1. 4H hexagonal PbZrO3, stress-free, space group Cc: r2SCAN+rVV10 (remark: not checked against measurements; the 4H hexagonal cell's phonons weren't tested) average bond length at the Pb sites 2.388 angstrom, effective number of nearest neighbors around Pb 3.6, average bond length at the Zr sites 2.084 angstrom, effective number of nearest neighbors around Zr 5.5
2. α-quartz SiO2, (C_Si–K_i) defect complex, charge +1, C1 symmetry, atom: the defect's C, with 4 O and 1 K as neighbours: r2SCAN (remark: may depend on the cell's size and k-points) largest wavenumber from the one-atom partial Hessian (rest of the lattice frozen) 1049 cm^-1, Einstein wavenumber along the intermediate principal axis (all other atoms fixed) 920 cm^-1, ν̃_E (softest axis, all other atoms fixed) 813 cm^-1
3. amorphous Al2O3 with 7.2 OH per nm², inhibitor layer of aniline (bound by aniline + OH* → C6H6N* + H2O), 1.11 nm² cell: r2SCAN+rVV10 (remark: this method missed its lab check on layers' densities and losses; one patch of a glass that a learned potential made; the full layer is unfavourable at 200 °C and 100 Pa; the slab has a lower form) mean reaction energy of the molecules added between 3.6 and 4.5 per nm² 0.59 eV, mean reaction energy of the molecules added between 4.5 and 5.4 per nm² 1.94 eV
4. process e⁻ + WCl5(OH) → WCl5⁻ + OH (DEA, gas phase): ωB97M-V//ωB97X-D3(BJ) (remark: not checked against measurements; far from the other functionals) minimum energy thermochemically required for the reaction at 0 K -0.88 eV